1. CaSnTeO₆ in P312: optPBE-vdW mean electron effective mass 0.42 m_e
2. RbBiSeTe in R3m: DFT (r2SCAN) mean electron effective mass 0.18 m_e
3. Ga₃AlP₃Sb in Amm2: DFT (r2SCAN) mean electron effective mass 0.31 m_e
4. CdBe₃S₃Se in Pmm2: DFT-PBEsol mean electron effective mass 0.38 m_e
5. In₂Ga₂Se₃S in Pm: DFT-PBEsol (remark: doubtful: the gap is so narrow that the bands may be inverted) mean electron effective mass 0.32 m_e
6. Sc₂SnS₄ in C2/m: DFT (r2SCAN) mean electron effective mass 0.43 m_e
7. LiInSnTe₃Se in P1: mBJ mean electron effective mass 0.62 m_e
8. Be3Mg5S6Se2 in P3m1: AK13 (remark: doubtful) mean electron effective mass 0.65 m_e
9. Sc2S2BrI in Pmm2: r2SCAN+D3(BJ) (remark: doubtful) mean electron effective mass 1.84 m_e
10. Rb₂NaAlH₆ in Fm3̄m: DFT (r2SCAN) mean electron effective mass 0.40 m_e
11. MgZn4Te5 in I-4: DFT-PBEsol mean electron effective mass 0.10 m_e
12. Pb2HgSSe2 in P3m1: HISS+SOC (remark: doubtful) mean electron effective mass 0.20 m_e
13. NaLi2F3 in Immm: mBEEF mean electron effective mass 0.71 m_e
14. InAlGa₂Sb₄ in Amm2: DFT (r2SCAN) mean electron effective mass 0.04 m_e
15. SrPdCl6 in R-3: GLLB-SC mean electron effective mass 2.73 m_e
16. Sb₃AsO₄F₄ in P1: r2SCAN+D3(BJ) (remark: doubtful: it relaxed to a cell whose proportions differ from the given one's by over 8%) mean electron effective mass 1.14 m_e
17. Lu₂Tl₂SSe₃ in P3m1: DFT (LDA) mean electron effective mass 0.35 m_e
18. In2Sb2SeSTe4 in Cm: r2SCAN+D4 mean electron effective mass 0.24 m_e
19. ZrTa₃O₆ in R3̄: r2SCAN+D3(BJ)-ATM mean electron effective mass 2.61 m_e
20. CdPb₄S₂Se₃ in Imm2: DFT (r2SCAN) mean electron effective mass 0.70 m_e
21. Ca₄Mg₂SbAsBi₂ in Cm: DFT (LDA) mean electron effective mass 0.29 m_e
22. Na₄Cu₂PSb in Amm2: MS1 mean electron effective mass 0.25 m_e
23. BeMn₂O₈ in P3̄m1: rVV10 mean electron effective mass 2.59 m_e
24. CaCdPH in R3̄m: DFT (r2SCAN) mean electron effective mass 0.49 m_e
25. BaB₂ZrS₃O₃ in P1: DFT-PBEsol mean electron effective mass 2.36 m_e
26. AlGaNb₂O₈ in Cm: DFT (r2SCAN) (remark: doubtful) mean electron effective mass 1.47 m_e
27. Ag₂Zn₂TeO₆ in C2/m: DFT (r2SCAN) mean electron effective mass 0.45 m_e
28. In₄AlAs₄Sb in R3m: DFT (r2SCAN) (remark: doubtful: the gap is so narrow that the bands may be inverted) mean electron effective mass 0.02 m_e
29. LaBiIn2O6 in Imm2: DFT-PBEsol mean electron effective mass 0.91 m_e
30. ordered Rb₁.₂₅Li₀.₇₅O in P4̄3m: DFT (r2SCAN) mean electron effective mass 0.43 m_e
31. CaMg₂S₃ in Immm: DFT-PBEsol (remark: doubtful) mean electron effective mass 0.44 m_e
32. ScGaAlN3 in I4mm: DFT-PBEsol (remark: doubtful) mean electron effective mass 0.24 m_e